According to scalar-relativistic r2SCAN, the Se–Os pair (neutral atoms, isolated) (lowest electronic state found) has an energy of the highest occupied orbital at an internuclear distance of 0.8 Å of -4.60 eV, an energy of the highest occupied orbital at an internuclear distance of 0.9 Å of -4.71 eV, an energy of the highest occupied orbital at an internuclear distance of 1 Å of -4.60 eV, an energy of the highest occupied orbital at an internuclear distance of 1.1 Å of -4.02 eV, an energy of the highest occupied orbital at an internuclear distance of 1.2 Å of -4.81 eV and an energy of the highest occupied orbital at an internuclear distance of 1.3 Å of -5.34 eV. At the scalar-relativistic r2SCAN level, an isolated pair of neutral Mn and Se atoms (lowest electronic state found) shows an energy of the highest occupied orbital at an internuclear distance of 2 Å of -5.26 eV. According to scalar-relativistic r2SCAN, the K–Sb pair (neutral atoms, isolated) (lowest electronic state found) has an energy of the highest occupied orbital at an internuclear distance of 0.6 Å of -3.79 eV, an energy of the highest occupied orbital at an internuclear distance of 0.7 Å of -3.80 eV, an energy of the highest occupied orbital at an internuclear distance of 0.8 Å of -3.11 eV, an energy of the highest occupied orbital at an internuclear distance of 0.9 Å of -3.60 eV, an energy of the highest occupied orbital at an internuclear distance of 1 Å of -4.26 eV and an energy of the highest occupied orbital at an internuclear distance of 1.1 Å of -4.16 eV. At the scalar-relativistic r2SCAN level, the Ti–Cs pair (neutral atoms, isolated) (lowest electronic state found) shows an energy of the highest occupied orbital at an internuclear distance of 0.7 Å of -2.50 eV, an energy of the highest occupied orbital at an internuclear distance of 0.8 Å of -3.51 eV, an energy of the highest occupied orbital at an internuclear distance of 0.9 Å of -3.58 eV, an energy of the highest occupied orbital at an internuclear distance of 1 Å of -3.86 eV, an energy of the highest occupied orbital at an internuclear distance of 1.1 Å of -3.74 eV and an energy of the highest occupied orbital at an internuclear distance of 1.2 Å of -3.60 eV. According to scalar-relativistic r2SCAN, the Co–Cu pair (neutral atoms, isolated) (lowest electronic state found) has an energy of the highest occupied orbital at an internuclear distance of 2 Å of -3.59 eV. At the scalar-relativistic r2SCAN level, the P–Pt pair (neutral atoms, isolated) (lowest electronic state found) shows an energy of the highest occupied orbital at an internuclear distance of 2 Å of -5.20 eV. At the scalar-relativistic r2SCAN level, the Be–Ti pair (neutral atoms, isolated) (lowest electronic state found) shows an energy of the highest occupied orbital at an internuclear distance of 0.7 Å of -5.41 eV, an energy of the highest occupied orbital at an internuclear distance of 0.8 Å of -5.13 eV, an energy of the highest occupied orbital at an internuclear distance of 0.9 Å of -4.91 eV, an energy of the highest occupied orbital at an internuclear distance of 1 Å of -4.78 eV, an energy of the highest occupied orbital at an internuclear distance of 1.1 Å of -4.73 eV and an energy of the highest occupied orbital at an internuclear distance of 1.2 Å of -4.75 eV. At the scalar-relativistic r2SCAN level, the Cr–I pair (neutral atoms, isolated) (lowest electronic state found) shows an energy of the highest occupied orbital at an internuclear distance of 0.3 Å of -6.33 eV, an energy of the highest occupied orbital at an internuclear distance of 0.35 Å of -4.54 eV, an energy of the highest occupied orbital at an internuclear distance of 0.4 Å of -3.05 eV, an energy of the highest occupied orbital at an internuclear distance of 0.45 Å of -6.38 eV, an energy of the highest occupied orbital at an internuclear distance of 0.5 Å of -5.55 eV and an energy of the highest occupied orbital at an internuclear distance of 0.6 Å of -4.87 eV.